Formula, Symmetry, System, Method, Remark, Result
surface dissociation step Hf(NH)F₂* + * → HfNF₂* + H* on Hf/N-terminated HfN(100), -, -, r2SCAN+rVV10//rev-vdW-DF2, this method puts whole depositions too far uphill, reaction energy (each species adsorbed separately) -0.08 eV
non-crystalline SiO₂ bearing 4.1 surface OH groups per nm², -, "reaction O-H* + O-Sn(OMe)3* → (O)2Sn(OMe)2* + MeOH (later ligand exchange; following O-H* + Sn(OMe)4 → O-Sn(OMe)3* + MeOH; the grafted Sn is bonded to one O and one OH of the surface), 1.45 nm² cell", transition-state theory on HSE06-D3(BJ)//r2SCAN+rVV10 with a ωB97M-V cluster correction, r2SCAN+rVV10 missed its lab check on barriers; one patch of a glass that a learned potential made; the products lie above the transition state, log10 of the rate constant of crossing the barrier in s⁻¹ (100 °C) 4.8; log10 of the rate constant of crossing the barrier in s⁻¹ (200 °C) 6.5; log10 of the rate constant of crossing the barrier in s⁻¹ (300 °C) 7.6; log10 of the rate constant of crossing the barrier in s⁻¹ (400 °C) 8.3
pre-reaction complex for the gas-phase abstraction reaction YCl₃ + SiCl₃ → YCl₂ + SiCl₄, -, doublet, ωB97X-D3(BJ), -, entropy at 298 K and 1 bar relative to the separated reactants -165.5 J/(mol K); Y-Cl distance (additional bond between the two reactants) 2.83 Å; total Hirshfeld charge on the first reactant's atoms -0.17 e; net spin population on the first reactant's atoms 0.19
hydroxylated m-HfO₂(-111) slab with 2.3 singly coordinated and 2.3 bridge-bonded OH groups per nm² of surface, -, "surface Hf atom (bonded to 6 O, and to I of the adsorbate; 1.8 Å below the adsorbate-free surface's top heavy atom; one of 2 alike) beside reacted SiI4 (split into I3Si (on Hf and O) and I (on Hf)), coverage 0.76 per nm²", r2SCAN ΔSCF on r2SCAN+rVV10 geometries, "its lab check passed, but had no case like this; its calibration, in a metal, may not carry over; other products may be lower; less sure for a transition metal in a compound", "core-level Hf 4f7/2 binding energy (from the vacuum level of the adsorbate-free surface, calibrated to one measured line) 21.31 eV"
gaseous Ga(EtCp), -, name: (ethylcyclopentadienyl)gallium, binary-encounter-Bethe (BEB) theory on G0W0 levels//ωB97X-D3(BJ), not checked against measurements, electron energy at the peak of the ionization cross section 70 eV
zinc-blende GaP, F-43m, "O on P's site next to Si on Ga's site, charge 0", r2SCAN, -, "Bader charge of Ga (one atom 2.4 Å from the defect's centre) 1.03 e; Bader charge of Ga (mean over 2 atoms 2.8 Å from the defect's centre) 0.62 e; Bader charge of P (mean over 2 atoms 3.0 Å from the defect's centre, the lower in value of 2 sorts there) -1.06 e; Bader charge of P (one atom 3.0 Å from the defect's centre, the higher in value of 2 sorts there) -0.98 e; Bader charge of P (mean over 4 atoms 3.7 Å from the defect's centre) -0.79 e; Bader charge of Ga (mean over 2 atoms 3.9 Å from the defect's centre) 0.80 e"
2H-MoSe₂, -, "Pdᵢ defect, in the growth that favours it most, with chemical potentials relative to the elements of -0.02 eV for Pd", r2SCAN+rVV10 with HSE06 band edges, a lower state may be missing; the defect may not keep this charge in a larger cell; not checked against measurements, formation energy with Fermi level at valence band top (charge +2) 1.78 eV; formation energy with Fermi level at valence band top (charge +1) 1.49 eV
cubic In₂O₃, -, "(Ga_In–C_O) defect complex, charge +4, C1 symmetry", r2SCAN, "the defect has a further local mode, which wasn't calculated", mean distance from C to 2 O neighbours (for the defect's C) 1.269 Å; net spin moment 0 μB
clean (111) surface of gold, -, "surface Au atom (bonded to 9 Au, and to Mo of the adsorbate; 0.1 Å above the adsorbate-free surface's top heavy atom) beside the adsorbed product of the step MoO2Cl2 → MoO2Cl* + Cl*, coverage 0.86 per nm²", r2SCAN ΔSCF on r2SCAN+rVV10 geometries, "its lab check passed, but had no case like this; the real surface's full reconstruction is left out; the product may have lower forms", "core-level Au 4f7/2 binding energy (from the Fermi level, calibrated to one measured line) 83.97 eV; core-level Au 4f7/2 binding-energy shift (relative to the substrate's own line) 0.03 eV; initial-state part of the Au 4f7/2 shift (relative to the substrate's own line) 0.17 eV; final-state (screening) part of the Au 4f7/2 shift (relative to the substrate's own line) -0.14 eV"
"MgZnO₂(Pmc21):Ce_Zn 6.25%, 1.3×10²¹ cm⁻³", -, "ordered alloy, periodic array of neutral dopants, at the undoped r2SCAN lattice, no spin-orbit coupling", TASK on r2SCAN geometries, not checked against measurements, Fermi level above the conduction band edge 0.935 eV
4H-SiC, No. 186, "(Mg_Si–F_C) defect complex, 4H polytype, charge -1, on the C site with 4 Si at 1.89 Å and the Si site with 4 C at 1.89 to 1.90 Å", r2SCAN, such values missed their lab check, initial-state C 1s binding-energy shift from the perfect crystal (mean over 2 atoms 2.3 Å from the defect's centre) -1.63 eV; initial-state Si 2p binding-energy shift from the perfect crystal (one atom 2.5 Å from the defect's centre) 0.47 eV; initial-state Si 2p binding-energy shift from the perfect crystal (mean over 2 atoms 2.7 Å from the defect's centre) -0.23 eV; initial-state C 1s binding-energy shift from the perfect crystal (one atom 2.8 Å from the defect's centre) -1.43 eV; initial-state Si 2p binding-energy shift from the perfect crystal (mean over 2 atoms 2.9 Å from the defect's centre) -0.54 eV; initial-state C 1s binding-energy shift from the perfect crystal (mean over 2 atoms 3.1 Å from the defect's centre) -0.39 eV
reactant complex of the gas-phase abstraction Cu(P(CH3)3)(acac) + OH → Cu(CH3C(O)CHC(CH2)O)(P(CH3)3) + H2O, -, doublet; acac: acetylacetonate, PBE0-D3(BJ)//ωB97X-D3(BJ), not checked against measurements, enthalpy at 298 K relative to the separated reactants -193.6 kJ/mol
diamond cubic Si, No. 227, "(Clᵢ–Te_Si) defect complex, in its lowest form at each charge", HSE06, -, "change in formation energy at a hydrostatic volume change of -1.5% (charge +1, Fermi level at the valence band top) 288 meV; change in formation energy at a hydrostatic volume change of +1.5% (charge +1, Fermi level at the valence band top) -282 meV; change in formation energy at +2% biaxial strain in the (001) plane in the most favourable orientation (charge +1, Fermi level at the valence band top) -370 meV; change in formation energy at -1% strain under uniaxial stress along [110] in the most favourable orientation (charge +1, Fermi level at the valence band top) 94 meV; change in formation energy at +1% strain under uniaxial stress along [110] in the most favourable orientation (charge +1, Fermi level at the valence band top) -185 meV"
the reaction AlH3(N(CH3)3)* → AlH2(N(CH3)3)* + H* on Al-terminated Al3Ta(110) precovered with 3.6 N(CH3)2 per nm², -, 1.4 nm² cell, r2SCAN+rVV10//rev-vdW-DF2, "the same calculation in rev-vdW-DF2 missed its lab check on clean surfaces' barriers; the layer rearranges into a higher form than its reference, and a lower one may exist; any barrier to entering the layer is left out; only an estimate, as no saddle converged; the top lies below the separated reactants or products", energy of the transition state relative to the gas-phase reactant -0.82 eV
"amorphous mixed oxide of indium, gallium and zinc in the atomic proportions 10:1:1", -, "O atom (bonded to 4 In; to 3 In without the defect; 3.18 Å from the defect) at an O vacancy (charge 0; the missing O was bonded to 2 In and 1 Ga; nearest metals Ga at 1.5 Å, In at 1.6 Å, In at 2.3 Å, In at 3.2 Å and In at 3.5 Å)", r2SCAN, not checked against measurements; a learned potential made the glass; with the core hole its sign may differ, initial-state O 1s binding-energy shift (relative to its element's mean in the defect-free film) 0.26 eV; initial-state O 1s binding-energy shift (relative to the same atom without the defect) 0.42 eV
(111) surface of TiN with every site of the next N layer taken by NH, -, "loss peak (mostly the N-H stretch of NH bonded to three Ti) in the infrared difference spectrum (after less before, reacting groups only, field normal to the surface, 20 cm-1 line width) of the step N-H* + MoO2Cl2 → N-MoO2Cl* + HCl, 0.9 nm² cell", r2SCAN+rVV10, such values missed their lab check in r2SCAN+rVV10; an idealized termination; the product may have lower forms, harmonic wavenumber 3495 cm-1
corundum (Al₂O₃), -, "Cd_Al defect, charge +1, spin 1, about C3 symmetry, nucleus: O with 3 Al at 1.88 to 2.01 Å and 1 Cd at 2.15 Å, with the most spin, mean of 3 alike", HSE06, -, principal ¹⁷O hyperfine value (smallest in size) 7.60 MHz; principal ¹⁷O hyperfine value (middle in size) 7.80 MHz; principal ¹⁷O hyperfine value (largest in size) -63.8 MHz; core-polarization part of the isotropic ¹⁷O hyperfine coupling 20.0 MHz
Ti substituting for Co at the coincidence interface of Si-terminated CoSi2(111) with two sheets of graphene, -, "most stable site, one solute atom per 1.10 nm², matched at 3:7 surface cells, rotated by 10.9°, graphene strained by 0.1% and 0.1%", r2SCAN+rVV10, "an idealized interface, with no sites tried inside the graphene; a lower, rearranged form isn't counted", shortest Ti-Si distance from the solute 2.55 Å; shortest Ti-Co distance from the solute 3.34 Å; shortest Ti-C distance from the solute 3.49 Å; Bader charge of the Ti solute 1.25 e; Voronoi volume of the Ti solute 18.8 Å³
bare Co(0001), -, "ordered monolayer of the phosphonic acid C6H6F9O3P (R-PO(OH)2 → RPO3H* + ½ H2, R = 1H,1H,2H,2H-perfluorohexyl), 2.72 molecules per nm², 1 per cell", optB88-vdW on rev-vdW-DF2 geometries, not checked against measurements, "reaction energy per molecule (from the uncoated surface and the gas, negative if favourable) -2.16 eV"
bare Cu₂O(111) surface, -, "N atom (bonded to 2 C and Hf, and to Cu of the surface; one of 2 alike) of intact adsorbed HfCp(NMe2)3, coverage 0.81 per nm²", r2SCAN on r2SCAN+rVV10 geometries, "another termination may be more stable; the surface is metastable, as it has a lower form; partly dissociated, with a bond stretched by over 18%", "Bader charge of N (ground state) -1.17 e; Bader charge of N (with the core hole, counting its charge) -1.16 e; adsorbate's gain of Bader electrons with the core hole (which overstates the charge transfer) 0.30; range of the initial-state N 1s shifts over the like atoms (highest less lowest) 0.10 eV"
"N/MgO(100) (single adatom, bare surface)", -, -, transition-state theory on PBEsol with r2SCAN+rVV10's prefactor, the same calculation in r2SCAN+rVV10 missed its lab check on barriers; the saddle is unconfirmed; assumes that the spin changes freely along the path, rate per path of hopping in the easiest direction (25 °C) 2.5e-07 s⁻¹; rate per path of hopping in the easiest direction (100 °C) 0.0042 s⁻¹; rate per path of hopping in the easiest direction (250 °C) 300 s⁻¹; rate per path of hopping in the easiest direction (400 °C) 150000 s⁻¹
exchange reaction TaH₂F₃(g) + BH₃(g) → TaH₃F₂(g) + BH₂F(g), -, -, ωB97M-V//ωB97X-D3(BJ), not checked against measurements, reaction enthalpy at 298 K 18.1 kJ/mol; Gibbs energy of reaction at 100 °C and 1 bar 12.4 kJ/mol; Gibbs energy of reaction at 200 °C and 1 bar 10.9 kJ/mol; Gibbs energy of reaction at 300 °C and 1 bar 9.5 kJ/mol; Gibbs energy of reaction at 400 °C and 1 bar 8.1 kJ/mol
amorphous In-Ga oxide (In:Ga = 1:1), -, "O atom (bonded to 3 In; 3.41 Å from the defect) at an O vacancy holding one H (charge +1; as H on metal; the missing O was bonded to 1 In and 2 Ga; nearest metals Ga at 1.9 Å, Ga at 1.9 Å, In at 2.4 Å, In at 3.4 Å and Ga at 3.5 Å)", r2SCAN, such values missed their lab check; a learned potential made the glass, quadrupole coupling C_Q of ¹⁷O 5.49 MHz; field-gradient asymmetry η 0.53
splitting of Si₃H₈* into SiH₃SiH₂* and SiH₃* on the silicon-terminated (110) face of Mo₃Si already carrying 17.0 adsorbed oxygen atoms per square nanometer, -, 1.35 nm² cell, r2SCAN+rVV10//rev-vdW-DF2, "the same calculation in rev-vdW-DF2 missed its lab check on clean surfaces' barriers; the layer has a lower arrangement that the search missed; the surface itself rearranges; the program warned about an electronic state; counts from the reactant's rearranged layer; the top may be too high, as its layer is in a higher form than the reactant's; the search may have missed a lower arrangement of the layer; may include a further rebuilding of the surface; no saddle, and the path may rise further", energy of the proposed path's top relative to the gas-phase reactant 2.49 eV